{"formula": "Cl₃La₃Mg", "sg": "Pm3̄m, #221", "xc": "r²SCAN+rVV10", "mass per unit volume [g/cm3]": 4.14, "cohesive energy [eV per atom]": 4.17, "total DOS at the Fermi energy [per eV per atom]": 0.288}
{"formula": "RbI2Br", "sg": "Pnma", "xc": "r²SCAN+rVV10", "mass per unit volume [g/cm3]": 4.45, "ΔE vs. competing phases [meV per atom]": -9, "cohesive energy [eV per atom]": 2.31}
{"formula": "LaPRu", "sg": "I4₁md, #109", "xc": "r²SCAN", "mass per unit volume [g/cm3]": 7.29, "ΔE vs. competing phases [meV per atom]": 156, "cohesive energy [eV per atom]": 5.60, "total DOS at the Fermi energy [per eV per atom]": 0.69}
{"formula": "ordered ZnI₁.₅Cl₀.₅", "sg": "P222₁, #17", "xc": "r²SCAN+rVV10", "mass per unit volume [g/cm3]": 4.51, "ΔE vs. competing phases [meV per atom]": 9, "cohesive energy [eV per atom]": 2.36}
{"formula": "AgCd(NO2)3", "sg": "R3", "xc": "r²SCAN", "mass per unit volume [g/cm3]": 2.74, "cohesive energy [eV per atom]": 3.52}
{"formula": "S₂TaTl", "sg": "P6₃/mmc, #194", "xc": "r²SCAN", "mass per unit volume [g/cm3]": 8.37, "ΔE vs. competing phases [meV per atom]": 23, "cohesive energy [eV per atom]": 4.98, "total DOS at the Fermi energy [per eV per atom]": 0.43}
{"formula": "LuTaW₄", "sg": "F4̄3m, #216", "xc": "r²SCAN", "mass per unit volume [g/cm3]": 16.66, "ΔE vs. competing phases [meV per atom]": 94, "cohesive energy [eV per atom]": 7.33, "total DOS at the Fermi energy [per eV per atom]": 0.33}
{"formula": "Ac2MgHfO6", "sg": "P21/c", "xc": "r²SCAN", "mass per unit volume [g/cm3]": 9.18, "cohesive energy [eV per atom]": 6.83}